BaCdFeH₆ in F4̄3m by SevenNet-0 (machine-learned potential) (remark: without LO-TO splitting) → highest phonon wavenumber at q = 0 (without LO–TO splitting) 1606 cm-1
YSc₄N₅ in I4/mmm by HSE06 → computed lowest direct band-gap energy E_dir 1.044 eV
SbVSe₄ in P6̄m2 by PBE+D3(BJ) → E_form -0.26 eV atom⁻¹
ordered InP₀.₂₅As₀.₇₅ in R3m by PET-OMAD-S (machine-learned potential) → bulk elastic modulus 55 GPa
CdSn2ZnO4 in Pmm2 by PBE0 → computed lowest direct band-gap energy E_dir 2.629 eV
Zr₂WTiO₈ in Pm by PBEsol → mass density 6.340 g/cc, mean nearest-neighbour (NN) spacing 2.002 Å, unit cell dimension a 4.784 Å, unit-cell parameter b 3.103 Å, length of lattice vector c 9.566 Å, β (conventional cell) 90.53 °
AuCu3-type YIn3 in Pm-3m by MACE-MPA-0 (machine-learned potential) → G_Hill 31.88 GPa, modulus of elasticity (Hill average) 80.05 GPa, elastic constant C11 88.90 GPa, elastic constant C12 37.41 GPa, elastic constant C44 36.77 GPa, VRH Poisson's ratio 0.256
Ni₃Cu₃Sn₂ in Amm2, -1.5% isotropic strain within the (001) plane by PBE → DOS within ~0.2 eV of E_F 0.544 states/eV per atom, elastic strain energy 4.178 meV atom⁻¹, average in-plane stress (tensile positive) -3.074 GPa